DFT results

BaCuBi (P63/mmc, #194) / DFT (r2SCAN) / transmittance of daylight through a film 200 nm thick 0.00 % / plasmonic quality −ε1/ε2 at 555 nm 0.00 / reflectance at 555 nm 49 % / contrast of the reflectance between polarisations at 555 nm 14 points